{"compound": "Cu(110)/w-AlN(0001)/Cu(110) capacitor in short circuit", "system": "8 cation planes in the film, lattice mismatch taken up by straining the fcc copper, sharp-interface monodomain model", "method": "r2SCAN+rVV10", "remark": "not checked against measurements", "out-of-plane polarization in the film's middle as a share of the bulk's [%]": 98}
{"compound": "short-circuited Mo(110)/Hf0.5Zr0.5O2(001)/Mo(110) capacitor with a polar Pca2_1 film", "system": "8 cation planes thick, ordered alloy, bcc Mo strained to fit the film, abrupt single-domain model, polarization counted from cubic fluorite, with 1 O added for each outermost cation at its top interface, polarized toward the top interface", "method": "r2SCAN+rVV10", "remark": "not checked against measurements", "out-of-plane polarization in the film's middle as a share of the bulk's [%]": 99}
{"compound": "(111)-oriented polar orthorhombic Hf0.5Zr0.5O2 (space group Pca2_1) between short-circuited tungsten-terminated WN(0001) electrodes", "system": "6 cation layers thick, ordered alloy, NiAs-type WN strained to match the film, abrupt interfaces, single domain, polarization relative to cubic fluorite", "method": "r2SCAN+rVV10", "remark": "not checked against measurements", "out-of-plane polarization in the film's middle as a share of the bulk's [%]": 122}
{"compound": "a shorted capacitor of wurtzite GaN (0001) between Ta(110) electrodes", "system": "8 cation planes thick, bcc Ta strained to fit the film, single domain", "method": "r2SCAN+rVV10", "remark": "not checked against measurements; an interface reacted; carriers spilled into the film in r2SCAN+rVV10, so barriers and fields reflect a pinned band edge, not the interface", "out-of-plane polarization in the film's middle as a share of the bulk's [%]": 102}
{"compound": "short-circuited capacitor of tetragonal P4mm PbTiO3(001) with Ir-terminated IrAl(001) electrodes", "system": "16 cation planes thick, ending in TiO2 below and PbO above, CsCl-type IrAl strained to fit the film, abrupt single-domain model, polarized toward the top interface", "method": "r2SCAN+rVV10", "remark": "not checked against measurements; the electrode is strained by up to 8.3%", "out-of-plane polarization in the film's middle as a share of the bulk's [%]": 100}
{"compound": "(001)-oriented polar orthorhombic Hf0.5Zr0.5O2 (space group Pca2_1) between short-circuited tantalum-terminated TaN(111) electrodes", "system": "4 cation monolayers, chemically ordered, rocksalt TaN epitaxially strained to the ferroelectric, atomically sharp interfaces, monodomain, P referenced to the Fm-3m fluorite phase", "method": "r2SCAN+rVV10", "remark": "not checked against measurements; rough, as the film has no bulk-like middle; an electrode reconstructed", "out-of-plane polarization in the film's middle as a share of the bulk's [%]": 126}
{"compound": "metal-ferroelectric-metal stack of (001)-oriented P4mm PbTiO3 and Cu(001) electrodes at zero bias", "system": "17 cation planes thick, ending in PbO, fcc Cu strained to fit the film, abrupt single-domain model", "method": "r2SCAN+rVV10", "remark": "not checked against measurements; the electrode is strained by up to 8.7%; a band edge is near the Fermi level in r2SCAN+rVV10, so carriers may spill into the film", "out-of-plane polarization in the film's middle as a share of the bulk's [%]": 84}
{"compound": "a shorted capacitor of tetragonal (P4mm) BaTiO3 (001) between SrO-ended SrRuO3(001) electrodes", "system": "17 cation planes thick, ending in TiO2, cubic perovskite SrRuO3 strained to fit the film, abrupt single-domain model", "method": "r2SCAN+rVV10", "remark": "not checked against measurements", "out-of-plane polarization in the film's middle as a share of the bulk's [%]": 62}
{"compound": "short-circuited CoAl(001)/AlN(0001)/CoAl(001) capacitor with a wurtzite film and Co-terminated electrodes", "system": "8 cation layers thick, CsCl-type CoAl strained to match the film, abrupt interfaces, single domain", "method": "r2SCAN+rVV10", "remark": "not checked against measurements", "out-of-plane polarization in the film's middle as a share of the bulk's [%]": 99}
{"compound": "metal-ferroelectric-metal stack of (001)-oriented P4mm PbTiO3 and Pt(001) electrodes at zero bias", "system": "17 cation planes thick, ending in PbO, fcc Pt strained to fit the film, abrupt single-domain model, with La in place of all the outermost cations at its top interface, polarized toward the top interface", "method": "r2SCAN+rVV10", "remark": "not checked against measurements; carriers spilled into the film in r2SCAN+rVV10, so barriers and fields reflect a pinned band edge, not the interface", "out-of-plane polarization in the film's middle as a share of the bulk's [%]": 64}
{"compound": "shorted MIM capacitor with a wurtzite Al0.67Sc0.33N(0001) layer and SrRuO3(001) electrodes (RuO2 termination)", "system": "8 cation planes thick, ordered alloy with zigzag chains of the rarer cation, cubic perovskite SrRuO3 strained to fit the film, single domain", "method": "r2SCAN+rVV10", "remark": "not checked against measurements; the electrode is strained by up to 6.2%; an electrode reconstructed; an interface reacted; a band edge is near the Fermi level in r2SCAN+rVV10, so carriers may spill into the film", "out-of-plane polarization in the film's middle as a share of the bulk's [%]": 89}
{"compound": "short-circuited Cu(111)/ZrO2(001)/Cu(111) capacitor with a polar Pca2_1 film", "system": "8 cation layers thick, fcc Cu strained to match the film, abrupt interfaces, single domain, polarization referenced to cubic fluorite", "method": "r2SCAN+rVV10", "remark": "not checked against measurements", "out-of-plane polarization in the film's middle as a share of the bulk's [%]": 114}
{"compound": "a shorted capacitor of wurtzite Al0.75Y0.25N (0001) between Ta-ended TaN(111) electrodes", "system": "8 cation planes thick, ordered alloy with zigzag chains of the rarer cation, rock-salt TaN strained to fit the film, abrupt single-domain model", "method": "r2SCAN+rVV10", "remark": "not checked against measurements; the electrode is strained by up to 7.8%; an electrode reconstructed", "out-of-plane polarization in the film's middle as a share of the bulk's [%]": 101}
{"compound": "a shorted capacitor of polar (Pca21) Hf0.5Zr0.5O2 (001) between SrO-ended SrVO3(001) electrodes", "system": "8 cation planes thick, ordered alloy, cubic perovskite SrVO3 strained to fit the film, abrupt single-domain model, polarization counted from cubic fluorite", "method": "r2SCAN+rVV10", "remark": "not checked against measurements; the electrode is strained by up to 6.8%", "out-of-plane polarization in the film's middle as a share of the bulk's [%]": 113}
{"compound": "a shorted capacitor of wurtzite GaN (0001) between O-ended RuO2(101) electrodes", "system": "8 cation planes thick, rutile RuO2 strained to fit the film, single domain", "method": "r2SCAN+rVV10", "remark": "not checked against measurements; the electrode is strained by up to 5.2%; an electrode reconstructed; an interface reacted", "out-of-plane polarization in the film's middle as a share of the bulk's [%]": 98}
{"compound": "WZ Al0.67Sc0.33N(0001) between (0001)-oriented titanium plates with no voltage across them", "system": "single-domain film 8 cation planes thick, less abundant cation ordered in zigzag chains, hexagonal close-packed titanium strained to match the film", "method": "r2SCAN+rVV10", "remark": "not checked against measurements; an electrode reconstructed; an interface reacted", "out-of-plane polarization in the film's middle as a share of the bulk's [%]": 101}